1. bare amorphous InGaZnO4, etch step *ZnCl + HCl(g) → *ZnCl-Cl + H (on 1 O) (HCl splitting its H-Cl bond; once the site has reacted with 1 HCl), at a site with one Zn that starts bonded to O at 1.96, O at 1.97, O at 2.05 and Cl at 2.30 Å, 1.16 nm² cell: rev-vdW-DF2//r2SCAN+rVV10 (remark: not checked against measurements; one patch of a glass that a learned potential made; the reference surface relaxed to a lower form) E_ads of the reactant (negative if bound) -0.46 eV, E_rxn (product minus isolated reactants) -0.78 eV
2. dimerized Si(100)-(2×1) with one terminal Si-Cl bond per dimer atom, etch step (*Si)2(*SiCl)SiCl + HF(g) → (*Si)2SiClF + *SiHCl (HF breaking the Si-Si dimer bond), periodic slab with a lateral area of 1.18 nm²: HSE06-D3(BJ)//r2SCAN+rVV10 with a ωB97M-V cluster correction (remark: not checked against measurements) E_ads of the reactant (negative if bound) -0.13 eV, E_rxn (product minus isolated reactants) -0.63 eV
3. α-cristobalite SiO2(101) with 4.9 single silanols per nm², etch step (*O)HfF3 + HCl(g) → *OH + HfClF3(g) (HCl breaking the last Hf-O back bond; once the site has reacted with 2 HF; Hf in place of the reacting Si atom; the site also has a dative bond to *OH), 1.63 nm² cell: r2SCAN+rVV10 (remark: not checked against measurements; the reference surface relaxed to a lower form) E_ads of the reactant (negative if bound) -0.39 eV, energy of reaction for infinitely separated reactants and products 1.14 eV, rxn energy (sep. reactants → sep. products, best site found) 1.04 eV
4. pristine monoclinic HfO2(001), etch step NF3(g) → F (on 2 Hf) + NF2 (on 1 Hf) (NF3 breaking its N-F bond), lateral cell area of 1.06 nm²: HSE06-D3(BJ)//r2SCAN+rVV10 (remark: not checked against measurements; the surface is metastable, as it has a lower form) reactant adsorption energy before reaction (negative means binding) -0.22 eV, energy change from the separated reactants to the product -1.15 eV
5. Si0.5Ge0.5(100)-(2×1), with one H on each dimer atom, reaction Si-H* + WF6 → Si-WF5* + HF (ligand exchange on a hydrogen-ended surface), 1.22 nm² cell: r2SCAN+rVV10 (remark: not checked against measurements; one random arrangement of the alloy) reactant adsorption energy (negative if bound) -0.35 eV, E_rxn (separated products vs. separated reactants) 1.02 eV, energy of reaction from isolated reactants to adsorbed products, before any product desorbs 0.80 eV, energy cost of desorbing the gaseous product from the surface 0.22 eV
6. Br-passivated Ge(001)-(2×1), reaction H(g) + Br* → HBr(g) (abstraction by a radical) at a surface Ge atom, 2.56 nm² slab cell: r2SCAN+rVV10 (remark: not checked against measurements) reactant adsorption energy (negative if bound) -0.10 eV, E_rxn (separated products vs. separated reactants) -0.75 eV, energy of reaction from isolated reactants to adsorbed products, before any product desorbs -1.06 eV, energy cost of desorbing the gaseous product from the surface 0.32 eV
7. clean Al(111) surface, etch step SF6(g) → 3 F (each on 1 Al) + SF3 (near the surface, with no covalent bond to it), where the SF3 is held as a cation (SF6 breaking its S-F bond), lateral cell area of 1.10 nm²: r2SCAN+rVV10 (remark: not checked against measurements) reactant adsorption energy before reaction (negative means binding) -0.19 eV, energy change from the separated reactants to the product -4.69 eV
8. amorphous Si3N4 with 4.3 F and 4.3 NH per nm², etch step (*N)3SiF + H2O(g) → (*N)2SiF(OH) + *NH (H2O breaking the Si-N back bond), at the Si that starts bonded to F at 1.58, N at 1.73, N at 1.77 and N at 1.80 Å, whose 1.80 Å bond breaks, 1.16 nm² cell: HSE06-D3(BJ)//r2SCAN+rVV10 (remark: not checked against measurements; one patch of a glass that a learned potential made; one site of one small amorphous model; the surface is metastable, as it has a lower form) E_ads of the reactant (negative if bound) -0.61 eV
9. GaN(10-10), with one NH2 on each top Ga and one H on each top N, reaction NH2* + H2S → SH* + NH3 (surface group's replacement), 0.99 nm² cell: r2SCAN+rVV10 (remark: not checked against measurements) reactant adsorption energy (negative if bound) -0.41 eV, E_rxn (separated products vs. separated reactants) -0.52 eV, energy change from the separated reactants to the separated products, at the energetically preferred site found -0.68 eV, energy of reaction from isolated reactants to adsorbed products, before any product desorbs -0.91 eV, energy cost of desorbing the gaseous product from the surface 0.39 eV
10. hydroxylated bixbyite In2O3(111) (3.4 bridging OH nm⁻²), reaction O-H* + SiH(NMe2)3 → O-SiH(NMe2)2* + HNMe2 (first ligand exchange), 1.78 nm² slab cell: r2SCAN+rVV10 (remark: not checked against measurements) reactant adsorption energy (negative if bound) -1.13 eV, E_rxn (separated products vs. separated reactants) -1.56 eV, energy change from the separated reactants to the separated products, at the energetically preferred site found -1.70 eV, energy of reaction from isolated reactants to adsorbed products, before any product desorbs -2.04 eV, energy cost of desorbing the gaseous product from the surface 0.48 eV
11. otherwise H-covered Si(001)-2×1, reaction Si2H6(g) → SiH3* + SiH3* (dissociative adsorption; SiH3 goes to the P atom and SiH3 to the Si atom) at the two atoms of one dimer (bare Si and bare P), 2.36 nm² cell: r2SCAN+rVV10 (remark: not checked against measurements) reactant adsorption energy (negative if bound) -0.40 eV, energy change on going from the separated reactants to the product -0.89 eV
12. stepped H-terminated 4H-SiC(0001) surface with bilayer-high steps, reaction Cl(g) + H* → HCl(g) (abstraction by a radical) at a surface C atom at a step's edge, 2.62 nm² slab cell: RPBE//r2SCAN+rVV10 (remark: not checked against measurements; other bonds change too) reactant adsorption energy (negative if bound) -0.37 eV, E_rxn (separated products vs. separated reactants) -0.24 eV, energy of reaction from isolated reactants to adsorbed products, before any product desorbs -0.16 eV, energy cost of desorbing the gaseous product from the surface -0.08 eV
13. (10-14) surface of NiCl2, ligand transfer Cl* + Al(CH3)3 → CH3* + AlCl(CH3)2, which hands CH3 to a top Ni atom (originally bonded to 5 Cl), lateral cell area of 1.44 nm²: rev-vdW-DF2//r2SCAN+rVV10 (remark: not checked against measurements) reactant adsorption energy before reaction (negative means binding) -1.01 eV, reaction energy ΔE = E(separated products) − E(separated reactants), lowest-energy surface structure found 0.30 eV
14. AlN(0001), with three F for every four top Al atoms, etch step *AlF2 + HF(g) → *AlF2-F + H (on 1 N) (HF splitting its H-F bond), 1.00 nm² cell: r2SCAN+rVV10 (remark: not checked against measurements; the polar slab has an unscreened field) E_ads of the reactant (negative if bound) -1.76 eV
15. amorphous Al2O3 at zero adsorbate coverage, ligand transfer O* + BF3 → O-BF2* + F*, which hands F to a top Al atom (originally bonded to 3 O), lateral cell area of 1.11 nm²: RPBE//r2SCAN+rVV10 (remark: not checked against measurements; one patch of a glass that a learned potential made) reactant adsorption energy before reaction (negative means binding) -0.98 eV, energy change from the separated reactants to the product -1.75 eV
16. Ge(001)-(2×1) with all other surface sites capped by H, reaction Si2H6(g) → Si2H5* + H* (dissociative adsorption; Si2H5 goes to the Ge atom and H to the Sn atom) at the two atoms of one dimer (bare Ge and bare Sn), 2.56 nm² slab cell: r2SCAN+rVV10 (remark: not checked against measurements) reactant adsorption energy (negative if bound) -0.46 eV, energy change on going from the separated reactants to the product -1.37 eV
17. ZnF2(110), ligand transfer F* + AlCl(CH3)2 → Cl* + AlF(CH3)2, which hands Cl to a top Zn atom (originally bonded to 5 F), 1.65 nm² cell: HSE06-D3(BJ)//r2SCAN+rVV10 (remark: not checked against measurements) reactant adsorption energy before reaction (negative means binding) -1.97 eV, energy of reaction from the isolated reactants to the adsorbed products, without desorption -1.59 eV, reaction energy ΔE = E(separated products) − E(separated reactants), lowest-energy surface structure found -0.45 eV
18. Mo(110)-(2×1)-O surface (0.5 ML, threefold hollow sites), reaction NH3 → NH2* + H* (dissociative adsorption), 1.12 nm² slab cell: rev-vdW-DF2//r2SCAN+rVV10 (remark: not checked against measurements) reactant adsorption energy (negative if bound) -1.10 eV, energy change on going from the separated reactants to the product -0.71 eV, reaction energy at the most stable site found, from separated reactants to product -1.35 eV
19. bare Ta(110), reaction Ru(dmbd)(CO)3 → Ru(dmbd)(CO)2* + CO* (dissociative adsorption; dmbd = 2,3-dimethylbutadiene), 1.23 nm² cell: rev-vdW-DF2//r2SCAN+rVV10 (remark: not checked against measurements) reactant adsorption energy (negative if bound) -6.84 eV, energy change on going from the separated reactants to the product -7.20 eV
20. bare Rh(111), reaction SiMe3(NMe2) → SiMe3* + NMe2* (dissociative adsorption), 0.99 nm² cell: rev-vdW-DF2//r2SCAN+rVV10 (remark: not checked against measurements; its electronic state is in doubt; r2SCAN+rVV10's magnetism here may be an artefact) reactant adsorption energy (negative if bound) -1.17 eV, energy change on going from the separated reactants to the product -1.50 eV
21. stepped 4H-SiC(000-1) surface with bilayer steps, H-terminated except at the reaction site, reaction SiCl4(g) → SiCl3* + Cl* (dissociative adsorption; SiCl3 goes to the C atom and Cl to the Si atom) at an atom of a step's edge and a top atom bonded to it (bare Si and bare C), 2.62 nm² slab cell: RPBE//r2SCAN+rVV10 (remark: not checked against measurements) reactant adsorption energy (negative if bound) 0.24 eV, energy change on going from the separated reactants to the product -1.92 eV